{"formula": "AlCu5", "sg": "C2/m, no. 12", "xc": "PBE", "a-axis lattice constant [Å]": 13.15, "lattice parameter b [Å]": 2.702, "cell length c [Å]": 4.377, "crystallographic density Dx [g/cm3]": 7.668, "average nearest-neighbor distance ⟨dNN⟩ [Å]": 2.563, "cell angle beta (conventional cell) [degrees]": 106.3}
{"formula": "ordered Ga0.25Al0.75Sb", "sg": "Amm2, no. 38", "xc": "PBEsol", "average volume per atom [Å^3/atom]": 29.2}
{"formula": "NiTi2", "sg": "Fm-3m, no. 225", "case": "neutral Ni vacancy (V_Ni), 24-atom supercell, Ni-rich conditions", "xc": "PW91", "formation energy [eV]": 1.91}
{"formula": "BiSbSe2Te", "sg": "R3m, no. 160", "case": "P at the Te position (P_Te), site fraction 1/7", "xc": "r2SCAN+D3(BJ)", "a-axis lattice constant [Å]": 4.141, "cell length c [Å]": 29.80, "average distance from the impurity site to the 6 nearest atoms [Å]": 3.018, "volumetric strain based on volume per atom [%]": -1.138}
{"formula": "rock-salt lead telluride", "xc": "revPBE", "theoretical VBM–CBM gap [eV]": 0.85, "measured": "band gap = 0.31 eV (rock salt, 300 K)"}
{"formula": "ordered InP0.5Sb0.5", "sg": "R3m, no. 160", "xc": "revPBE+D3(BJ)", "density of states N(E) averaged over approximately EF ± 0.2 eV [states/eV per atom]": 0.050}
{"formula": "SiGe3S8", "sg": "C2", "xc": "PBEsol", "average volume per atom [Å^3/atom]": 22.6}
{"formula": "AuCoSi4", "sg": "R-3m, no. 166", "xc": "LDA", "density of states N(E) averaged over approximately EF ± 0.2 eV [states/eV per atom]": 0.359}